Computed values

CuRhTeO6 (C2/c) was studied in r2SCAN+U, where its mean atomic volume equals 11 Å^3/atom. Within r²SCAN, InGa4Bi (F-43m) is found to have a mass density of 7.60 g cm⁻³. Within r2SCAN+rVV10, Ba2GaSnAs (P2_1/m) is found to have a mean atomic volume of 35 Å^3/atom. Within r2SCAN+SOC, BaMg2Sn2O7 (I4/mmm) is found to have a spin splitting of the valence band of 0.00 meV, a valence-band linear Rashba/Dresselhaus spin-splitting coefficient of 0.00 eV Å, an energy separation of the spin-split conduction bands of 0.00 meV and a CB spin-splitting coefficient α of 0.00 eV Å.